Simulation summary

When Sc4Pd2PtAg in R-3m is calculated with r2SCAN, the real part ε_1 of the complex permittivity for 633 nm light is -5.4 and the dielectric loss factor ε″ at 633 nm wavelength is 6.1.
When ScIn4 in I4/m is calculated with r2SCAN, the real part ε_1 of the complex permittivity for 633 nm light is -11 and the dielectric loss factor ε″ at 633 nm wavelength is 30.
When BaAu11Si in C2/m is calculated with r2SCAN, the real part ε_1 of the complex permittivity for 633 nm light is -12 and the dielectric loss factor ε″ at 633 nm wavelength is 16.
We ran r2SCAN on NbW3Mo2 in Imma and found that its real part ε_1 of the complex permittivity for 633 nm light is -1.6 and its dielectric loss factor ε″ at 633 nm wavelength is 26.
We ran r2SCAN on Ti8Cu3Ag in P4/mmm and found that its real part ε_1 of the complex permittivity for 633 nm light is -1.6 and its dielectric loss factor ε″ at 633 nm wavelength is 30.
When LaIrSn in P-62m is calculated with r2SCAN, the real part ε_1 of the complex permittivity for 633 nm light is 10 and the dielectric loss factor ε″ at 633 nm wavelength is 19.
When ScHf3Al8 in P3m1 is calculated with r2SCAN, the real part ε_1 of the complex permittivity for 633 nm light is 4.3 and the dielectric loss factor ε″ at 633 nm wavelength is 26.
When Sr2PdCuP2 in P-6m2 is calculated with r2SCAN, the real part ε_1 of the complex permittivity for 633 nm light is 7.1 and the dielectric loss factor ε″ at 633 nm wavelength is 6.4.